* Ga2O3 in the amorphous phase, Ga atom (bonded to 6 O at 1.91 to 2.20 Å), pristine, quenched model 5: r2SCAN with semicore states (remark: such values missed their lab check; a learned potential made the glass) quadrupole coupling C_Q of ⁷¹Ga -17.3 MHz